When the Ni adatom on Al-terminated CsCl-type NiAl(111) (ideal cut, lowest-energy termination) is calculated with GGA-PBEsol (remark: not checked against measurements; this ideal face wouldn't be stable in equilibrium), the E_f^eff at 300 °C (relative to stoichiometric bulk) is -0.06 eV.

We ran GGA-PBEsol on Al_i in CuAl (C2/m) (unit cell angle β = 125°) (remark: not checked against measurements; its lowest form is Al on Cu's site plus Cu interstitial) and found that its defect formation energy (effective), E_f^eff, for the on-stoichiometry crystal at 300 °C is 0.96 eV and its pairing energy (Al on Cu's site and Cu interstitial, isolated defects minus complex) is 0.10 eV.

When a single Ni vacancy on Si-terminated NiSi(011) (MnP type) (bulk-truncated surface, most stable termination) is calculated with RPBE (remark: not checked against measurements), the E_f^eff at 300 °C (relative to stoichiometric bulk) is 0.72 eV.

When Zr vacancy in Zr3Al (Pm-3m) is calculated with RPBE (remark: the same calculation in r2SCAN missed its lab check on diffusion in compounds), the defect formation energy (effective), E_f^eff, for the on-stoichiometry crystal at 300 °C is 1.96 eV.

We ran r²SCAN on paired Hf and Si vacancies in Hf2Si (I4/mcm) (remark: this method missed its lab check on diffusion in compounds) and found that its defect formation energy (effective), E_f^eff, for the on-stoichiometry crystal at 300 °C is 6.18 eV.

When Si_ad on Ca-terminated CaSi(010) (CrB prototype) (bulk-truncated surface, most stable termination) is calculated with GGA-PBEsol (remark: not checked against measurements), the E_f^eff at 300 °C (relative to stoichiometric bulk) is 0.60 eV.